First-principles data

GeSc₄Te₇ (P3̄m1, No. 164), +0.8% biaxial strain in the (0001) plane
functional: rev-vdW-DF2
lattice strain Δd/d0 of the (0001) planes: -0.503 %

ordered ZnS₀.₄Se₀.₄Te₀.₂ (R3m, No. 160), +0.8% biaxial strain in the (0001) plane
functional: GGA-PBEsol
lattice strain Δd/d0 of the (0001) planes: -0.497 %

Li₂ZrWO₆ (R3, No. 146), -1.5% biaxial strain in the (0001) plane
functional: GGA-PBE
lattice strain Δd/d0 of the (0001) planes: 0.970 %

WZ InP, +2% biaxial strain in the (0001) plane
functional: GGA-PBEsol
lattice strain Δd/d0 of the (0001) planes: -1.089 %

Sc₅Al₂N₇ (R3̄m, No. 166), +1% biaxial strain in the (0001) plane
functional: GGA-PBE
lattice strain Δd/d0 of the (0001) planes: -0.368 %

ordered Ge₀.₅Si₂.₅N₄ (R3̄m, No. 166), +0.8% biaxial strain in the (0001) plane
functional: GGA-PBE
lattice strain Δd/d0 of the (0001) planes: -0.184 %

Fe₅CuSe₆ (R3̄, No. 148), +1% biaxial strain in the (0001) plane
functional: GGA-PBE
lattice strain Δd/d0 of the (0001) planes: -0.452 %

Co₉Cu₅ (P3m1, No. 156), -1.6% biaxial strain in the (0001) plane
functional: GGA-PBEsol
lattice strain Δd/d0 of the (0001) planes: 1.033 %

Fe2S3 (R-3c), -0.8% biaxial strain in the (0001) plane
functional: GGA-PBE
lattice strain Δd/d0 of the (0001) planes: 0.728 %

AlB2-type ZrB2 (P6/mmm), -2.4% biaxial strain in the (0001) plane
functional: GGA-PBE
lattice strain Δd/d0 of the (0001) planes: 1.408 %

ordered Ge₀.₂Si₀.₈C (R3m, No. 160), -1.5% biaxial strain in the (0001) plane
functional: GGA-PBE
lattice strain Δd/d0 of the (0001) planes: 0.298 %

TaPbS₂ (P6₃/mmc, No. 194), -0.8% biaxial strain in the (0001) plane
functional: GGA-PBE
lattice strain Δd/d0 of the (0001) planes: 0.296 %

TiAl (P6̄m2, No. 187), +3% biaxial strain in the (0001) plane
functional: GGA-PBE
lattice strain Δd/d0 of the (0001) planes: -1.931 %

h-BN, -3% biaxial strain in the (0001) plane
functional: rev-vdW-DF2
lattice strain Δd/d0 of the (0001) planes: -0.568 %

ordered Ge₁.₅Si₁.₅N₄ (P6̄, No. 174), +1% biaxial strain in the (0001) plane
functional: GGA-PBE
lattice strain Δd/d0 of the (0001) planes: -0.382 %

Mo₃CrN₄ (P6̄m2, No. 187), -0.8% biaxial strain in the (0001) plane
functional: GGA-PBEsol
lattice strain Δd/d0 of the (0001) planes: 0.416 %

Ti2CSi (R-3m), +0.8% biaxial strain in the (0001) plane
functional: GGA-PBEsol
lattice strain Δd/d0 of the (0001) planes: -0.538 %

LiNa₂CuSe₂ (P6̄m2, No. 187), -1% biaxial strain in the (0001) plane
functional: GGA-PBEsol
lattice strain Δd/d0 of the (0001) planes: 0.996 %

Mg₂CdZn₃O₆ (P3m1, No. 156), +3% biaxial strain in the (0001) plane
functional: GGA-PBE
lattice strain Δd/d0 of the (0001) planes: -3.210 %

BaCd₂P₂ (P3̄m1, No. 164), +1.6% biaxial strain in the (0001) plane
functional: GGA-PBE
lattice strain Δd/d0 of the (0001) planes: -1.022 %

ferroelectric LiTaO₃ (R3c, No. 161), +1% biaxial strain in the (0001) plane
functional: GGA-PBE
lattice strain Δd/d0 of the (0001) planes: -0.578 %

MgZn₅O₆ (P3m1, No. 156), -2% biaxial strain in the (0001) plane
functional: GGA-PBEsol
lattice strain Δd/d0 of the (0001) planes: 2.023 %

CdZnO2 (P3m1), -1.5% biaxial strain in the (0001) plane
functional: GGA-PBEsol
lattice strain Δd/d0 of the (0001) planes: 1.469 %

θ-TaN (P-6m2), -2.4% biaxial strain in the (0001) plane
functional: GGA-PBEsol
lattice strain Δd/d0 of the (0001) planes: 0.963 %